DFT results

AlAsGa3P3 (P3m1), neutral Ga vacancy (next to 3 As and 1 P), 32-atom cell, from the pure elements
functional: PBEsol
remark: doubtful
E_form: 3.15 eV

C8Si7Sn (Pm), neutral C interstitial, 32-atom cell, from the pure elements
functional: PBE+D3
remark: doubtful: it includes the strain energy of another functional's geometry
E_form: 4.92 eV

Al2LiRh (Fm-3m), neutral antisite Al on the Rh sublattice, 32-atom cell, from the pure elements
functional: r2SCAN
E_form: 2.16 eV

BeZnSe2 (R3m), neutral H interstitial, 28-atom cell, from the pure elements
functional: PBE
remark: doubtful: it includes the strain energy of another functional's geometry
E_form: 2.11 eV

HfO2 (P42/nmc), neutral Hf interstitial, 24-atom cell, O-rich
functional: PBEsol
remark: doubtful
E_form: 15.18 eV

C3Ge2Si3Sn2 (P3m1), neutral antisite Si on the Ge sublattice (3-fold site), 30-atom cell, from the pure elements
functional: SevenNet-0 (machine-learned potential)
E_form: 0.04 eV

AlTaO4 (Pbcn), neutral Al vacancy, 48-atom cell, from the pure elements
functional: PBEsol
E_form: 12.23 eV

HfN2Ti (P4/mmm), neutral Hf vacancy, 32-atom cell, from the pure elements
functional: PBE
remark: doubtful: it includes the strain energy of another functional's geometry
E_form: 3.27 eV

CdHgSeTe (P3m1), neutral F interstitial, 36-atom cell, from the pure elements
functional: r2SCAN
E_form: -1.97 eV

hexagonal Cl3La (P63/m), neutral Cl vacancy, 24-atom cell, La-rich
functional: r2SCAN
E_form: 0.47 eV

trigonal Te (P3121), neutral interstitial O, 27-atom cell, from the pure elements
functional: PBE+D3(BJ)
remark: doubtful
E_form: -0.66 eV

HNa (I4/mmm), neutral H interstitial, under +0.5% of biaxial strain in the (001) plane, 32-atom cell, H-rich
functional: PBE+D4
remark: doubtful: it includes the strain energy of another functional's geometry
E_form: 1.99 eV